DD-r2SCANH run on monoclinic InWO4F (#12), neutral oxygen vacancy (site 1 of 3), supercell of 42 atoms finished: computed maximum bandgap in the neighbourhood of the Fermi energy = 6.185 eV, computed energy of the lowest unoccupied state relative to the highest occupied state = 6.185 eV
BEEF-vdW run on trigonal Hf2Zr3N4 (#164), (10-10) face, film thickness 8.3 Å (remark: doubtful: it includes the strain energy of another functional's geometry) finished: surface energy = 2.43 J/m²
r2SCAN+rVV10 run on L12 PtNi3 (Pm-3m), Au substituting for Pt, 1 in 8 (remark: doubtful: the cells may be in different spin or electronic states, so their differences needn't come from the stated change) finished: density of states N(E) averaged over approximately EF ± 0.4 eV = 1.073 states/eV per atom, degree of spin polarisation around EF = -70.48 %, net magnetic moment of the simulation cell (spin only) = 22.27 μ_B, maximum local spin moment = 0.878 μ_B
PBEsol+DMFT run on TiPt9Pd2 (P4/mmm) finished: maximum long-time d-shell magnetic moment in the paramagnetic phase = 0.060 μ_B, max. instantaneous d moment = 1.540 μ_B
DD-r2SCANH run on ScAlO3 perovskite (#62) finished: computed maximum bandgap in the neighbourhood of the Fermi energy = 7.708 eV, computed energy of the lowest unoccupied state relative to the highest occupied state = 7.708 eV
r2SCAN+SOC run on Zr2TaC2 (C2/c), neutral Zr interstitial, 30-atom cell, from the pure elements (remark: doubtful: it includes the strain energy of another functional's geometry) finished: ΔEf = 4.79 eV
HISS run on Mg2Sc2MnS6, (110) thin film, slab thickness of about 10 Å, indexed in the ordered cell, S atoms nearest the surface replaced with O finished: EA = 2.03 eV
AM05 run on monoclinic Cs4RhO4 (#12), (010) face, film thickness 6.6 Å finished: ionization potential = 1.02 eV
DFT (r2SCAN) run on tetragonal NiC4N6 (#136), boron replacing carbon, on 1 of 16 sublattice sites finished: net magnetic moment of the simulation cell (spin only) = 9 μ_B, maximum local spin moment = 1.749 μ_B
BEEF-vdW run on chalcopyrite MgGeP2, niobium replacing germanium, on 1 of 8 sublattice sites finished: net magnetic moment of the simulation cell (spin only) = 0.998 μ_B, maximum local spin moment = 0.560 μ_B
DFT-PBEsol run on Rb2TiBr2Cl4 (I4/mmm) (remark: doubtful) finished: harmonic mean of the directional hole effective masses = 1.226 m0
hybrid DFT (HSE06) run on TiGeO4 (P2/c) finished: computed maximum bandgap in the neighbourhood of the Fermi energy = 4.004 eV, computed energy of the lowest unoccupied state relative to the highest occupied state = 4.004 eV